Crystal, Space group, Theory, Result
beta-HgS, "F-43m, No. 216", r2SCAN+rVV10, reflectance (450 nm) 31 %; reflectance (550 nm) 27 %; reflectance (633 nm) 26 %; reflectance (650 nm) 26 %
PtV₂S₆, "C2/m, No. 12", r2SCAN+rVV10, interband ε2 (0.5 eV) 19; interband ε2 (0.75 eV) 14; interband ε2 (1 eV) 7.1; interband ε2 (1.25 eV) 8.8; interband ε2 (1.5 eV) 9.3; interband ε2 (2 eV) 9.7
C26H32F2S2, P-1, r2SCAN+rVV10 shifted to the HSE06 gap, calculated onset above band gap 0.00 eV; onset of direct absorption at 10 per μm 2.99 eV; direct absorption at 589 nm 0.00 per μm; efficiency of an ideal solar cell 0.5 μm thick by direct absorption 3.8 %
Y₃In₂Al, "P4/mmm, No. 123", r2SCAN, interband ε2 (3 eV) 13; interband ε2 (5 eV) 5.1
ordered Sr₀.₅Ca₀.₅Sb₂, "Pm, No. 6", r2SCAN+rVV10, absorption of a small sphere in water (400 to 700 nm) 12 μm²/μm³; absorption of a small sphere in water (700 to 1350 nm) 3.3 μm²/μm³
Fe₈Si₂B₃, "Pmmn, No. 59", r2SCAN, nearest neighbours (B–B) 1.77 Å; nearest neighbours (Fe–B) 2.08 Å; nearest neighbours (Fe–Si) 2.34 Å
RbCuHfSe2S, Cmcm, r2SCAN, calculated least direct gap 0.77 eV; calculated band gap with spin-orbit coupling 0.76 eV
La2NiRh, Fm-3m, r2SCAN, "electrons per atom (filled shells, La 5d) 2.2; band centre from the Fermi level (filled shells, La 5d) -2.39 eV; electrons per atom (filled shells, La 4f) 0.2; band centre from the Fermi level (filled shells, La 4f) -1.81 eV; electrons per atom (filled shells, Ni 3d) 8.9; band centre from the Fermi level (filled shells, Ni 3d) -1.57 eV"